Compound & Space group & Method & Formation energy [eV/atom] \\
\hline
triclinic CrZnF$_5$ & P$\bar{1}$ & r²SCAN+U & -2.81 \\
tetragonal Ru$_5$Ta$_2$SiB$_2$ & P4/mbm & r2SCAN meta-GGA & -0.68 \\
tetragonal Ru$_2$CaSi$_2$ & I4/mmm & r2SCAN meta-GGA & -0.79 \\
orthorhombic VZrP & Pnma & r2SCAN meta-GGA & -1.22 \\
NaInGeSe4 & I-4 & r2SCAN meta-GGA & -0.71 \\
monoclinic CdCu$_2$GeSe$_3$S & Cm & HSE06 hybrid DFT & -0.48 \\
Ag4SiO4 & P42/n & r2SCAN meta-GGA & -1.11 \\
Zn3CoFe8O16 & Cm & r²SCAN+U & -1.67 \\
tetragonal V$_2$ZnNa$_2$O$_7$ & P$\bar{4}$2$_1$m & HSE06 hybrid DFT & -2.24 \\
Al4BiAs3 & #215 & r²SCAN+rVV10 & -0.40 \\
trigonal HgSb$_4$Te$_7$ & P$\bar{3}$m1 & HSE06+D3 & -0.12 \\
tetragonal Bi$_2$OTe$_2$ & P4/nmm & vdW-DF-cx & -0.50 \\